{"formula": "tetragonal rutile SnO2", "case": "Zr incorporated on the Sn sublattice", "xc": "HSE", "distance from the Zr atom to its nearest neighbour, O (charge 0) [Å]": 2.09, "displacement of the Zr atom from the lattice site (charge 0) [Å]": 0.00}
{"formula": "tausonite (SrTiO3)", "case": "Zr incorporated on the Sr sublattice", "xc": "DD-RSH-CAM", "distance from the Zr atom to its nearest neighbour, O (charge +2) [Å]": 2.02, "displacement of the Zr atom from the lattice site (charge +2) [Å]": 0.76, "distance from the Zr atom to its nearest neighbour, O (charge +1) [Å]": 2.03, "displacement of the Zr atom from the lattice site (charge +1) [Å]": 0.78}
{"formula": "β-Ga2O3", "sg": "C2/m, no. 12", "case": "Zr incorporated on the Ga sublattice, Wyckoff position 4i, 6-fold coordinated by O, average bond length 2.00 Å", "xc": "r²SCAN", "distance from the Zr atom to its nearest neighbour, O (charge +1) [Å]": 2.03, "displacement of the Zr atom from the lattice site (charge +1) [Å]": 0.12}
{"formula": "Dy2O3", "sg": "Ia-3", "case": "Zr on Dy's site, on the 8a site with 6 O neighbours at a mean 2.28 Å", "xc": "HSE", "distance from the Zr atom to its nearest neighbour, O (charge +1) [Å]": 2.12, "displacement of the Zr atom from the lattice site (charge +1) [Å]": 0.00, "distance from the Zr atom to its nearest neighbour, O (charge 0) [Å]": 2.15, "displacement of the Zr atom from the lattice site (charge 0) [Å]": 0.17, "distance from the Zr atom to its nearest neighbour, O (charge -1) [Å]": 2.12, "displacement of the Zr atom from the lattice site (charge -1) [Å]": 0.31}
{"formula": "zincite (ZnO)", "case": "Zr incorporated on the Zn sublattice", "xc": "HSE", "distance from the Zr atom to its nearest neighbour, O (charge +2) [Å]": 1.97, "displacement of the Zr atom from the lattice site (charge +2) [Å]": 0.06}
{"formula": "YAG (Y3Al5O12)", "sg": "Ia-3d", "case": "Zr on Al's site, on the 16a site with 6 O neighbours at a mean 1.92 Å", "xc": "HSE", "distance from the Zr atom to its nearest neighbour, O (charge +1) [Å]": 2.06, "displacement of the Zr atom from the lattice site (charge +1) [Å]": 0.00, "distance from the Zr atom to its nearest neighbour, O (charge 0) [Å]": 2.05, "displacement of the Zr atom from the lattice site (charge 0) [Å]": 0.10, "distance from the Zr atom to its nearest neighbour, O (charge -1) [Å]": 2.04, "displacement of the Zr atom from the lattice site (charge -1) [Å]": 0.20}
{"formula": "MgO", "sg": "Fm-3m, no. 225", "case": "Zr incorporated on the Mg sublattice", "xc": "DD-RSH-CAM", "distance from the Zr atom to its nearest neighbour, O (charge +2) [Å]": 2.08, "displacement of the Zr atom from the lattice site (charge +2) [Å]": 0.00, "distance from the Zr atom to its nearest neighbour, O (charge +1) [Å]": 2.10, "displacement of the Zr atom from the lattice site (charge +1) [Å]": 0.00, "distance from the Zr atom to its nearest neighbour, O (charge 0) [Å]": 2.21, "displacement of the Zr atom from the lattice site (charge 0) [Å]": 0.00}
{"formula": "alpha-TeO2", "sg": "P41212", "case": "Zr on Te's site", "xc": "DD-RSH-CAM", "remark": "this charge state isn't settled", "distance from the Zr atom to its nearest neighbour, O (charge -2) [Å]": 1.99, "displacement of the Zr atom from the lattice site (charge -2) [Å]": 0.23}